Computed values

Formula, Space group, System, Theory, Remark, Result
a-GaZnO (Ga:Zn = 5:1), -, "O atom (bonded to 2 Ga and 1 Zn; 3.45 Å from the defect) at an O vacancy (charge +2; the missing O was bonded to 3 Ga; nearest metals Ga at 1.5 Å, Ga at 2.0 Å, Ga at 2.8 Å, Ga at 3.0 Å and Ga at 3.4 Å)", HSE06 on r2SCAN geometries, such values missed their lab check; a learned potential made the glass, ¹⁷O quadrupolar coupling constant C_Q 5.30 MHz
clean GaN(10-10) surface, -, "ordered monolayer of the thiol C6H5F9S (R-SH → RS* + H*, R = 1H,1H,2H,2H-perfluorohexyl, H* on a surface anion), 3.04 molecules per nm², 1 per cell", rev-vdW-DF2, not checked against measurements, energy change per molecule on reaction of the gas with the uncoated surface (negative if energy is released) -3.12 eV; area-normalized reaction energy with respect to the uncoated substrate and the vapor (negative values favorable) -9.5 eV/nm²
3C-SiC (space group F-43m) doped with 1.5×10²¹ cm⁻³ Cd occupying 3.12% of the C sites, -, "periodic array of neutral dopants, at the undoped r2SCAN lattice, no spin-orbit coupling", r²SCAN, not checked against measurements; its carriers are neither clearly free nor bound, mag. moment/dopant 2.25 μB; site-projected magnetic moment of Cd 0.44 μB; mag. moment on the atoms bonded to Cd 0.48 μB
baddeleyite (zirconia), -, "La–Sc complex (La(Zr)–Sc(Zr)), charge -1, spin 1/2, about C1 symmetry, nucleus: Zr with 7 O at 2.02 to 2.37 Å, 2.09 Å from the atom with the most spin", r2SCAN on HSE06 geometries, this charge is never the stable one, quadrupolar coupling constant of ⁹¹Zr -43.5 MHz; N↑ − N↓ in the atom's Voronoi cell -0.016 electrons
(Si2O)≡Si• + Br near the interface of HfO2/SiO2 on Si(001), -, "0.5 Å into the Si from interface 4, the lower (001) face of Si against SiO2", HISS, "one site in one model; the site was built around H, so may be tight; a lower structure may be missing; its depth differs with its charge; not checked against measurements", "binding energy of Br relative to a free Br atom (positive if bound), charge state 0 before and after binding 3.73 eV; binding energy Eb with respect to a free Br atom (EF at the Si VBM, Eb > 0 if bound) 3.38 eV; Eb vs. free Br atom (EF at Si midgap, positive if bound) 3.73 eV; E_bind (isolated Br atom reference, EF = E_CBM(Si), > 0 if bound) 3.73 eV"
InGaZnO4 (IGZO), "P2/m, No. 10", "Sn–vacancy complex (Sn(Ga)–Va(Ga)), with its cations ordered, net spin 2 μB at charge 0 and 1 μB at charge -1", r²SCAN, one charge is never the lowest (negative U); the spin is unsure; such energies were too low in their lab check, "vertical luminescence energy for conduction-band electron capture, initial defect charge 0 1.05 eV; Franck-Condon photoionization energy for hole release from charge 0 0.74 eV"
reaction SiCl* → Cl* + Si* on Si-terminated NbSi2(10-12) precovered with 3.9 N per nm², -, 1.53 nm² cell, harmonic transition-state theory on RPBE//rev-vdW-DF2, the surface itself rearranges; the layer rearranges into a lower form than its reference; the layer has a lower arrangement that the search missed; the search may have missed a lower arrangement of the layer, "log₁₀(k_−1/s⁻¹), reverse step, per site with θ = 1 for each reacting adsorbate, T = 300 °C 8.7"
Sc at the Cu/TiN coincidence phase boundary with (111) planes facing each other and N-terminated TiN, -, "substituting on the most open Cu site, one solute atom per 0.66 nm², matched at 4:3 surface cells, rotated by 30°, TiN strained by -2.4% and -2.4%", r²SCAN, "not checked against measurements; an idealized interface, with no sites tried inside the TiN; the two sides sheared, so it depends on the coverage", "dopant or impurity segregation energy, bulk Cu substitutional site as zero (negative if trapped) 0.01 eV"
first intermediate in the aqueous cleavage of the Si-Si bond of SiF3-SiH(SiH3)2 (a cluster model of silicon) by water, -, "3 further explicit waters, in pure water, associative path; at this point: adduct", ωB97M-V/SMD//B3LYP-D4, -, Wiberg bond index of the Si–Si bond to the leaving group 0.88; central Si atomic charge (IAO) 1.68 e; IAO partial charge of the leaving silicon atom -0.09 e; Wiberg bond order of the new Si–O bond 0.56
α-quartz silica, -, "F–Hf complex (F(O)–Hf(Si)), net spin 0 μB at charge +1 and 1 μB at charge 0, in a metastable form at charge 0", HISS, it has rearranged away from the named sites; one charge is never the lowest (negative U); such values missed their lab check, "vertical luminescence energy for conduction-band electron capture, initial defect charge +1 0.21 eV; E_abs for electron photoemission to the conduction band from q = 0 (vertical) 4.04 eV; vertical luminescence energy for valence-band hole capture, initial defect charge 0 4.94 eV; Franck-Condon photoionization energy for hole release from charge +1 8.77 eV"
a-InGaO (In:Ga = 2:1), -, "O atom (bonded to 4 In; 2.90 Å from the defect) at an O vacancy (charge +2; the missing O was bonded to 3 In; nearest metals In at 1.8 Å, In at 2.1 Å, In at 2.5 Å, In at 3.3 Å and Ga at 3.3 Å)", r²SCAN, "such values missed their lab check; a learned potential made the glass; includes a lasting rearrangement of the glass; the sign means little, as η is near 1", ¹⁷O quadrupolar coupling constant C_Q 1.48 MHz; η (EFG) 0.93
pyridine adsorbed on β-Si3N4(10-10) with 4.5 NH2 and 4.5 NH per nm², -, "coverage 0.76 per nm², intact", rev-vdW-DF2//r2SCAN+rVV10, not checked against measurements, "adsorption energy, defined as E(adsorbate/surface) − E(surface) − E(free adsorbate) -0.55 eV"
Zn(C2H5)2 on the (111) surface of iridium precovered with 4.8 C2H5 species per nm², -, 1.03 nm² cell, rev-vdW-DF2, it may split as it lands, adsorbate net charge from Bader charge analysis 0.22 e; adsorption-induced work function shift Δφ -0.10 eV; top harmonic vibrational frequency of the adsorbed species 3029 cm-1
amorphous phase of GeSe, -, "reaction Ge-Se + H2O → Ge-OH + H-Se of one molecule with one Ge-Se bond, at one 2.37 Å bond picked as typical, with the attacked Ge bonded to 2 Se and 2 Ge, and the leaving Se to 2 Ge at an angle of 107° to the bond", PBE0-D3(BJ) on r2SCAN+rVV10 geometries, a learned potential made the glass; the highest of 2 saddles, theoretical electronic gap of the cell at k = 0 in the transition state (TS) 1.89 eV
ZrSi2, Cmcm, "Al migration by the vacancy mechanism, on Si's site, paired with a vacancy of Si, axes c < a < b", optB86b-vdW on r2SCAN geometries, not checked against measurements, solute–vacancy binding energy (positive = attractive) -0.08 eV
monolayer ZrS2 on a polar monolayer of α-In2Se3-type Al2Se3, -, "1×1 on 1×1 cells, the polar layer strained to fit, the polar layer's dipole away from ZrS2, which lies on its sixfold side", rev-vdW-DF2, not checked against measurements, Ev(ZrS2) − Ev(polar layer) -0.172 eV; ZrS2 VBM with respect to the vacuum level below the polar layer -4.742 eV; conduction band offset ΔEc (ZrS2 minus polar layer) -0.551 eV; conduction band edge Ec of ZrS2 with respect to the vacuum level beneath the polar layer -3.633 eV
a-GaZnO (Ga:Zn = 2:1), -, "O atom (bonded to 2 Ga and 1 Zn; 3.57 Å from the defect) at an O vacancy holding two H (charge 0; as two H on metals; the missing O was bonded to 2 Ga and 2 Zn; nearest metals Zn at 1.7 Å, Ga at 2.0 Å, Ga at 2.2 Å, Zn at 2.4 Å and Zn at 3.5 Å)", LAK on r2SCAN geometries, such values missed their lab check; a learned potential made the glass, ¹⁷O quadrupolar coupling constant C_Q 4.73 MHz
ordered Hf0.5Zr0.5O2, "Pc, No. 7", "C–Sc complex (C(O)–Sc(Hf)), polar orthorhombic phase, Hf and Zr in alternate (001) planes, charge +2, spin 1/2, on the O site with 1 Hf and 2 Zr at a mean 2.11 Å, about C1 symmetry, nucleus: Hf with 7 O at 2.02 to 2.30 Å and 1 C at 2.66 Å, 2.66 Å from the atom with the most spin", HSE06, -, N↑ − N↓ in the atom's Voronoi cell 0.000 electrons; d-orbital spin population in the atom's PAW sphere -0.001 electrons
a-SiO_x with x = 1.75 (simulation cell: Si40O70), -, "reaction Si-O + HBr → Si-Br + H-O of one molecule with one Si-O bond, at one 1.63 Å bond picked as typical, with the attacked Si bonded to 3 O and 1 Si, and the leaving O to 2 Si at an angle of 147° to the bond", PBE0-D3(BJ) on r2SCAN+rVV10 geometries, the glass is a bond-switching model, "theoretical Γ-point band gap of the cell before the molecule is introduced 6.37 eV; theoretical Γ-point electronic gap of the cell in the initial state (molecule in place, not yet reacted) 6.39 eV"
gas-phase dissociative ionization e⁻ + Cu(NMe2)2 → Cu(NMe2) + NMe2⁺ (rearranged) + 2 e⁻, -, -, ωB97M-V//ωB97X-D3(BJ), not checked against measurements, thermochemical reaction threshold ΔE(0 K) 8.20 eV
the aqueous cleavage of the Si-O bond of Si(CH2Cl)(CH3)2-OSiH3 (a cluster model of a silylated oxide or low-k film) by HF, -, "3 further explicit waters, etchant at 1 mol/L, associative path", ωB97M-V/SMD//B3LYP-D4, this method missed its lab check; the change with temperature is unreliable, activation free energy at 80 °C (largest rise from the reactants or any earlier minimum) 110.4 kJ/mol; log10(k_Eyring/s⁻¹) per bond at 80 °C with 1 mol/L etchant -3.5
monoclinic (P21/c) HfO2 with La on 3.12% of the cation sites and V on 3.12% of the cation sites, -, "stress-free, one quasi-random Hf30LaVO64 cell", LDA, not checked against measurements, energy relative to the polar orthorhombic Pca2_1 phase -39.1 meV per formula unit
clean Ru(0001), -, "C atom (bonded to H and 2 C, and to Ru of the surface) of intact adsorbed 2,2,6,6-tetramethyl-3,5-heptanedione (enol), coverage 0.63 per nm²", r2SCAN ΔSCF on r2SCAN+rVV10 geometries, not checked against measurements, "core-level C 1s binding-energy shift (relative to C bonded to H and 2 C in gaseous Hthd, after adding the adsorbate-free surface's work function) -0.48 eV; initial-state part of the C 1s shift (relative to C bonded to H and 2 C in gaseous Hthd, after adding the adsorbate-free surface's work function) 2.28 eV; final-state (screening) part of the C 1s shift (relative to C bonded to H and 2 C in gaseous Hthd, after adding the adsorbate-free surface's work function) -2.76 eV"
the reaction SiFI3* → SiI3* + F* on Si-terminated HfSi(210) (axes b < c < a), -, -, harmonic transition-state theory on optB88-vdW//rev-vdW-DF2, the same calculation in rev-vdW-DF2 missed its lab check on barriers; it probably has a faster way to split, common logarithm of the reaction probability per molecule striking the surface from the gas at 300 °C 0.0
the reaction BHCl* → BH* + Cl* on Rh(100), -, -, harmonic transition-state theory on r2SCAN+rVV10//rev-vdW-DF2, the same calculation in rev-vdW-DF2 missed its lab check on barriers, "log10 kf(200 °C) in s⁻¹ 12.7; log10 kf(300 °C) in s⁻¹ 12.7; log10 kf(400 °C) in s⁻¹ 12.7; log₁₀(k_−1/s⁻¹), reverse step, per site with θ = 1 for each reacting adsorbate, T = 300 °C -1.6"
Si–Si bond rupture by HF in an aqueous medium for silicon modeled as SiH3-SiH3, -, "no further explicit waters, etchant at 1 mol/L, direct path with no adduct", DLPNO-CCSD(T)/CBS//B3LYP-D4 plus ωB97M-V/SMD solvation, this method missed its lab check; the change with temperature is unreliable, log10(k_Eyring/s⁻¹) per bond at 80 °C with 1 mol/L etchant -17.7
"AlMe2(OiPr) adsorbed on bare θ-TaN(0001), ending in Ta", -, "coverage 1.12 per nm², intact", r2SCAN+rVV10, "the surface is metastable, as it has a lower form; at best metastable, as a reacted form is lower in r2SCAN+rVV10", maximum adsorption-induced C–H bond length change 0.060 Å
an O vacancy with added 2 H near the interface of Al2O3 on As-terminated In0.5Ga0.5As(001), -, "1.0 Å into the amorphous Al2O3 from interface 1, the upper As-terminated (001) face of In0.5Ga0.5As against Al2O3", HISS, one site in one model; includes a wider rearrangement of the stack; not checked against measurements, "ΔE_rxn for passivation at EF = (EC + EV)/2 of In0.5Ga0.5As (molecular H2 reservoir, negative = exothermic) 0.04 eV"
"reactant complex (RC) for ZrCl4 + (CH3)2NNH2 → Zr(CH3N(CH3)NH)Cl3 + HCl (protolysis, gas phase)", -, singlet, PW6B95-D3(BJ)//ωB97X-D3(BJ), not checked against measurements, "H(298 K) − ΣH(free reactants, 298 K) -104.2 kJ/mol"
oxidation of the Si-Si bond of SiH2F-SiH3 (Si cluster model) by peracetic acid(aq) with HF(aq), -, "3 further explicit waters, etchant at 1 mol/L, its parts already together, multistep oxidation", r2SCAN-D4/SMD//B3LYP-D4, this method missed its lab check, activation free energy at 25 °C (largest rise from the reactants or any earlier minimum) 32.4 kJ/mol; log10 of the reaction rate per bond in 1/s from the Eyring equation at 25 °C with the preassociated etchant complex at 1 M 7.1
hydroxylated (0001) slab of hexagonal La2O3 (OH coverage: 10.0 nm⁻²), -, "surface O atom (bonded to 2 La, and to Zr of the adsorbate; 0.1 Å below the adsorbate-free surface's top heavy atom; one of 2 alike) beside the adsorbed product of the step O-H* + O-Zr(NMe2)3* → (O)2Zr(NMe2)2* + HNMe2 (earlier: Zr(NMe2)4 binds at O-H and loses NMe2 as HNMe2), coverage 0.83 per nm²", r2SCAN on r2SCAN+rVV10 geometries, "one of several forms of this termination; the surface is metastable, as it has a lower form; the product may have lower forms", initial-state Bader charge of O (no core hole) -1.32 e; range of initial-state O 1s core-level shifts among like atoms (max − min) 0.14 eV
polar orthorhombic (Pca21) HfO2 with Y on 12.5% of the cation sites and Mo on 6.25% of the cation sites, -, "stress-free, one quasi-random Hf26Y4Mo2O64 cell", r²SCAN, not checked against measurements, direction-averaged optical permittivity 4.82